At the r²SCAN level, orthorhombic cobalt antimony sulfide in Pbca shows a calculated Eg (direct) of 0.67 eV. Measurements on it find a band gap of 0.69 eV (thermal gap from high-temperature resistivity, Arrhenius fit of resistivity).